DFT results

Pd₂Al₃ [P3̄m1], 0.2 at.% excess Al by RPBE + dilute-defect thermodynamics (remark: the same calculation in r2SCAN missed its lab check on diffusion in compounds; a lower path may exist) => Q_eff (Pd vacancy, ∥ c, 300 °C), formation plus migration 2.72 eV, Arrhenius activation energy of Dc for the Al antisite-vacancy pair at 300 °C, including defect formation and migration 2.68 eV, Arrhenius activation energy of Dc for the Pd antisite-vacancy pair at 300 °C, including defect formation and migration 5.34 eV, effective Ea of diffusion by the divacancy mechanism at 300 °C, c direction, sum of formation and migration energies 3.64 eV, effective activation energy of Pd interstitial diffusion along the c axis at 300 °C (formation + migration) 4.91 eV